Computed values

PET-OMat-S (machine-learned potential) gives FeTaO4 [P21/c] (+1.2% uniaxial strain along [100]) a mean atomic volume of 11.6 A^3/atom.
LDA gives Ge2Au2Te5 [P-3m1, #164] a ΔE_f of -0.09 eV per atom.
PBE predicts that SnSiGe2 [P3m1, #156] (-0.8% isotropic strain within the (0001) plane) has a mean atomic volume of 25.5 A^3/atom.
LDA (VWN) gives AuCoNbY [Amm2, #38] (under 12 GPa) an average Fermi velocity of 3.344 10⁵ m/s.
PBE0 predicts that AlVO4 (aluminum orthovanadate) [P-42_1m, #113] (under 8 GPa) has a computed band gap of 2.80 eV.
PBE gives ScSrLi3Te4 [P-43m, #215] an incompressibility of 29 GPa.
LDA gives ReMo3S8 [Imm2] a computed band gap of 0.00 eV.
PBEsol gives Hf2RbPCl6 [P4/mmm, #123] a mean density of states in a window of roughly ±0.2 eV centred on E_F of 1.096 states/eV per atom.